{"compound": "KAgLa2Cd2F12", "space_group": "P-6", "method": "HSE06 hybrid DFT", "formation energy from the elements [eV per atom]": -3.1}